According to Boltzmann equation in r2SCAN+rVV10, magnesium germanium nitride in I$\bar{4}$2d, #122 (temperature: 300) has a direction-averaged lattice thermal conductivity κ$_{L}$ at 300 K from dispersion-corrected r2SCAN of 68.7 W/mK, a lattice thermal conductivity along the least conductive direction at 300 K (BTE, r2SCAN) of 66.83 W/mK, a highest-to-lowest directional ratio of lattice thermal conductivity κ$_{l}$ at 300 K obtained by solving the BTE with r2SCAN force constants of 1.09, an average phonon broadening relative to mode frequency at 300 K from the BTE with the r2SCAN functional of 0.4 % and a relative coherence contribution to the lattice thermal conductivity at 300 K (BTE, r2SCAN) of 1 %.
According to Boltzmann equation in r2SCAN+rVV10, wurtzite MgSe in P63mc has a direction-averaged lattice thermal conductivity κ$_{L}$ at 300 K from dispersion-corrected r2SCAN of 23.4 W/mK, a lattice thermal conductivity along the least conductive direction at 300 K (BTE, r2SCAN) of 22.02 W/mK, a relative coherence contribution to the lattice thermal conductivity at 300 K (BTE, r2SCAN) of 0.0 %, an average phonon broadening relative to mode frequency at 300 K from the BTE with the r2SCAN functional of 0.7 % and a highest-to-lowest directional ratio of lattice thermal conductivity κ$_{l}$ at 300 K obtained by solving the BTE with r2SCAN force constants of 1.18.
According to Boltzmann equation in r2SCAN+rVV10, K$_{4}$BeP$_{2}$ in R$\bar{3}$m, #166 has a direction-averaged lattice thermal conductivity κ$_{L}$ at 300 K from dispersion-corrected r2SCAN of 1.66 W/mK.